Computed values

According to r²SCAN+rVV10, tetragonal BaBiMgSn (I4/mmm) has a density of 6.08 g/cm³, an energy above competing phases of 104 meV/atom, a cohesive energy of 3.18 eV/atom and a states at Fermi level of 0.30 per eV per atom. At the r2SCAN meta-GGA level, NaMgBO3 (C2/c) shows a density of 2.97 g/cm³, an energy above competing phases of -5 meV/atom and a cohesive energy of 5.54 eV/atom.